## Ag3 Ru1 Sc4 (P4/mmm), (110) slab, 4.6 Å thick film
PET-MAD-S 1.6 (machine-learned potential) results
γ_surf: 1.36 J/m2

## Al3 Ga7 (P-1), substitutional germanium on the gallium site (site 4 of 4), 1 in every 28 substituted
hybrid DFT (HSE06) results
remark: doubtful: it includes the strain energy of another functional's geometry
substitutional energy: 0.30 eV

## Hf4 Pd1 Rh1 (Cmmm)
DFT (r2SCAN) results
cell parameter a: 4.629 angstrom
b lattice parameter: 10.61 angstrom
c: 4.625 angstrom
density: 13.51 g cm⁻³
mean nearest-neighbour distance: 2.844 angstrom
separation of the closest pair of atoms: 2.841 angstrom

## In5 Te8 Zn1 (C2), neutral zinc self-interstitial, 28-atom supercell, referenced to the pure elements
DFT-LDA results
remark: doubtful: it includes the strain energy of another functional's geometry
E_form: 0.71 eV

## Ge1 Ni1 O3 (R-3)
CHGNet 0.3.0 (machine-learned potential) results
V/N: 10.0 Å³ per atom

## Mo1 Nb2 Te16 V4 W1 (Amm2)
rVV10 results
E_f: -0.23 eV/atom

## Ca1 Cr1 O3, (001) surface slab, slab thickness of about 8 Å
hybrid DFT (HSE06) results
remark: not the ground state
highest spin moment of any atom: 1.864 μB

## Br5 P1 Rb2, (100) surface slab, thickness ≈ 12 Å, indices referred to the ordered cell
DFT (r2SCAN) results
E_vac − E_CBM: 3.36 eV

## Ga4 Mg5 Zn1 (P4/mmm), (110) slab, 7.0 Å thick film
r2SCAN+SOC results
calculated band-gap energy: 0.00 eV

## Mo1 Nb2 Si2 (P4/mbm), substitutional tantalum on the molybdenum site, 1 in every 6 substituted
hybrid DFT (HSE06) results
substitutional energy: -0.55 eV

## HgO (P3221), Ir substituting for Hg, 8.33% Ir
DFT (r2SCAN) results
net spin magnetization integrated over the cell: 1.042 μB
highest spin moment of any atom: 0.604 μB

## C3 Cr2 Y2 (C2/m)
hybrid DFT (HSE06) results
density of states within about 0.2 eV of the Fermi energy: 0.431 states/eV per atom

## Al1 Ca4 Cu6 In1 Sn8 (I-42m)
vdW-DF-cx results
density of states within about 0.4 eV of the Fermi energy: 0.271 states/eV per atom

## Ca1 Mg1 O8 Sc4 (R3m), substitutional silver on the calcium site, 1 in every 4 substituted
r2SCAN0 results
calculated energy gap between occupied and unoccupied states: 2.925 eV
net spin magnetization integrated over the cell: 1 μB
highest spin moment of any atom: 0.477 μB

## CsVS3 (P-1), (100) surface, 10.3 Å film
DFT (r2SCAN) results
remark: doubtful
E_vac − E_CBM: 4.15 eV

## Hg1 Te2 Zn1 (Pmn21)
HISS+SOC results
calculated band-gap energy: 0.89 eV

## La6 P2 Se3 Sn1 (P-1), substitutional sulfur on the selenium site (site 1 of 2), 1 in every 9 substituted
MACE-MPA-0 (machine-learned potential) results
substitutional energy: -0.22 eV

## Bi1 In2 La1 O6 (Pmn21)
SevenNet-0 (machine-learned potential) results
E_f: -1.97 eV/atom

## Co1 Mn1 Sn4, (100) surface slab, ≈10 Å thick, Sn → Pb substitution at the outermost Sn sites
DFT (PBEsol) results
work function Φ: 3.94 eV

## wurtzite-stannite CZTS, substitutional bismuth on the sulfur site (site 3 of 3), 1 in every 16 substituted
SOGGA results
remark: doubtful: it includes the strain energy of another functional's geometry
substitutional energy: 2.47 eV

## Ag1 Al1 Sn1 Te4 (I-4), neutral tellurium monovacancy, 35-atom supercell, referenced to the pure elements
hybrid DFT (HSE06) results
remark: doubtful: it includes the strain energy of another functional's geometry
E_form: 1.65 eV

## MgF2 (Pbcn), Ag substituting for Mg, 1 in 8
DFT (r2SCAN) results
net spin magnetization integrated over the cell: 0.999 μB
highest spin moment of any atom: 0.649 μB

## B2 N1 Rh2 Sr1 (I4/mmm), substitutional calcium on the strontium site, 1 in every 5 substituted
hybrid DFT (HSE06) results
remark: doubtful: it includes the strain energy of another functional's geometry
substitutional energy: -0.21 eV

## chalcopyrite lithium aluminum telluride, (110) slab, 6.7 Å thick film
LAK results
remark: doubtful: it includes the strain energy of another functional's geometry
γ_surf: 0.43 J/m2